Simulation summary

V_O–S complex near the a-Al2O3/a-InGaZnO4 interface, 0.2 Å from interface 1 on the amorphous InGaZnO4 side
functional: HSE06
remark: one site in one model; shallow levels aren't counted; includes a wider rearrangement of the stack
stable charge with the Fermi level at the VBM of amorphous InGaZnO4: 4 e
stable charge with the Fermi level at the CBM of amorphous InGaZnO4: 0.00 e